Calculated properties

We ran HSE06 ΔSCF on r²SCAN+rVV10 geometries on a surface Al atom (bonded to 3 O, and to Cl of the adsorbate; 0.4 Å above the adsorbate-free surface's top heavy atom; Al-O 1.72 to 1.76 Å, Al-adsorbate Cl 2.20 Å) beside intact adsorbed SnCl4 on bare α-Al2O3(0001) (coverage 0.73 per nm²) (remark: its lab check passed, but had no case like this; partly dissociated, with a bond stretched by over 18%; at best metastable, as a reacted form is lower) and found that its Al 2p3/2 core-level shift with respect to the substrate line is -0.25 eV.
We ran PBEsol ΔSCF on r²SCAN+rVV10 geometries on a surface Al atom (bonded to F and 3 N; 1.7 Å below the adsorbate-free surface's top heavy atom; one of 2 alike) beside reacted GaMe3 (split into C2H6Ga (on Al and F) and CH3 (on Al)) on AlN(0001), with three F for every four top Al atoms (coverage 1.00 per nm²) (remark: its lab check passed, but had no case like this; the slab has an unscreened polarization field; the slab's own field lowers the top's lines by roughly 0.55 eV against the substrate's; other products may be lower) and found that its Al 2p3/2 core-level shift with respect to the substrate line is -0.51 eV.